First-principles data

H diffusion along the coincidence interface of Ru(0001) with Ta-terminated WC-type TaN(0001) (16:13 coincidence cell, rotation angle 13.9°, TaN strained by 2.2% and 2.2%) was studied in r2SCAN (remark: this method missed its lab check; an idealized interface), where its activation energy including any defect formation (along [2-1-10]) equals 0.87 eV, its activation energy including any defect formation (along [01-10]) equals 0.87 eV, its activation energy in the easiest direction minus the bulk's equals 0.35 eV and its activation energy in the easiest direction minus the bulk's, plus the segregation energy equals -0.21 eV.
diffusion of silicon in bulk molybdenum was studied in RPBE (remark: the same calculation in r2SCAN missed its lab check), where its activation energy including any defect formation equals 3.79 eV.
Within RPBE, Ge diffusion in fcc Cu along the Σ3 (111) symmetric tilt grain boundary with tilt axis [1-10] (remark: the same calculation in r2SCAN missed its lab check) is found to have an activation energy including any defect formation (along [1-10]) of 1.51 eV, an activation energy including any defect formation (along [11-2]) of 1.51 eV, an activation energy in the easiest direction minus the bulk's of 0.00 eV and an activation energy in the easiest direction minus the bulk's, plus the segregation energy of -0.01 eV.
diffusion of carbon in bulk iridium was studied in r2SCAN+rVV10 (remark: the same calculation in r2SCAN missed its lab check), where its activation energy including any defect formation equals 1.61 eV.
Ru diffusion along the Σ5 twist grain boundary on the (001) plane of fcc Rh was studied in r2SCAN (remark: this method missed its lab check), where its activation energy including any defect formation (along [-130]) equals 2.11 eV.
Within r2SCAN, S diffusion along the coincidence interface of Cu(111) with Al-terminated wurtzite AlN(0001) (13:9 coincidence cell, rotation angle 13.9°, AlN strained by -2.2% and -2.2%) (remark: this method missed its lab check; an idealized interface) is found to have an activation energy including any defect formation (along [-101]) of 1.92 eV, an activation energy including any defect formation (along [1-21]) of 1.92 eV, an activation energy in the easiest direction minus the bulk's of 0.45 eV and an activation energy in the easiest direction minus the bulk's, plus the segregation energy of -0.93 eV.
Within RPBE, diffusion of Zr along the Cu(111)–TaN(0001) coincidence boundary, with N-terminated WC-type TaN (4:3 coincidence cell, rotation angle 30°, TaN strained by -0.6% and -0.6%) (remark: the same calculation in r2SCAN missed its lab check; an idealized interface; may depend on the cell's width) is found to have an activation energy including any defect formation (along [-101]) of 1.57 eV, an activation energy including any defect formation (along [1-21]) of 1.57 eV, an activation energy in the easiest direction minus the bulk's of 0.19 eV and an activation energy in the easiest direction minus the bulk's, plus the segregation energy of -2.99 eV.
Within RPBE, F diffusion along the Σ13 (31-40)[0001] symmetric tilt grain boundary in hcp Ru (remark: the same calculation in r2SCAN missed its lab check) is found to have an activation energy including any defect formation (along [0001]) of 1.18 eV, an activation energy including any defect formation (along [5-720]) of 1.83 eV, an activation energy in the easiest direction minus the bulk's of -0.77 eV and an activation energy in the easiest direction minus the bulk's, plus the segregation energy of -2.50 eV.
Within r2SCAN, Si diffusion along the W Σ13(431)[-111] symmetric tilt GB (bcc) (remark: this method missed its lab check) is found to have an activation energy including any defect formation (along [-111]) of 1.58 eV, an activation energy including any defect formation (along [2-57]) of 3.91 eV, an activation energy in the easiest direction minus the bulk's of -3.67 eV and an activation energy in the easiest direction minus the bulk's, plus the segregation energy of -4.88 eV.
Within PBEsol, W diffusion along the coincidence interface of Ru(0001) with Ti(0001) (near-coincidence match 16:13, rotated through 13.9°, Ti layer strained in plane by 2.2% and 2.2%) (remark: the same calculation in r2SCAN missed its lab check; an idealized interface; metastable, as the host can rebuild around the defect) is found to have an activation energy including any defect formation (along [2-1-10]) of 3.08 eV, an activation energy including any defect formation (along [01-10]) of 3.08 eV, an activation energy in the easiest direction minus the bulk's of -2.48 eV and an activation energy in the easiest direction minus the bulk's, plus the segregation energy of -2.61 eV.
boron diffusion along the coincidence-site-lattice interface between copper (111) and nitrogen-terminated TiN(111) (4:3 coincidence cell, rotation angle 30°, TiN strained by -2.4% and -2.4%) was studied in r2SCAN (remark: this method missed its lab check; an idealized interface), where its activation energy including any defect formation (along [-101]) equals 1.00 eV, its activation energy including any defect formation (along [1-21]) equals 1.00 eV, its activation energy in the easiest direction minus the bulk's equals 0.04 eV and its activation energy in the easiest direction minus the bulk's, plus the segregation energy equals -1.14 eV.
Within PBEsol, F diffusion along the coincidence interface of Mo(110) with Si-terminated 3C-SiC(111) (6:5 coincidence cell, rotation angle 19.5°, SiC strained by 2.3% and 0.2%) (remark: the same calculation in r2SCAN missed its lab check; an idealized interface) is found to have an activation energy including any defect formation (along [-111]) of 1.21 eV, an activation energy including any defect formation (along [1-12]) of 1.75 eV, an activation energy in the easiest direction minus the bulk's of 0.56 eV and an activation energy in the easiest direction minus the bulk's, plus the segregation energy of -1.81 eV.
Ti diffusion along the coincidence interface of Mo(001) with TiN(001) (8:9 coincidence cell, rotation angle 45°, TiN strained by -0.7% and -0.7%) was studied in r2SCAN (remark: this method missed its lab check; an idealized interface), where its activation energy including any defect formation (along [010]) equals 2.37 eV, its activation energy including any defect formation (along [-100]) equals 2.37 eV, its activation energy in the easiest direction minus the bulk's equals -2.19 eV and its activation energy in the easiest direction minus the bulk's, plus the segregation energy equals -2.44 eV.